Calculated properties

incoming O atom adsorbed on Mo(110) with 6.8 O per nm² already on the surface, 1.75 nm² cell
functional: optB88-vdW//rev-vdW-DF2
remark: the same calculation in rev-vdW-DF2 missed its lab check on clean surfaces; the clean surface's cell may differ in width
adsorption energy penalty vs. the clean surface (positive = weaker binding): 0.40 eV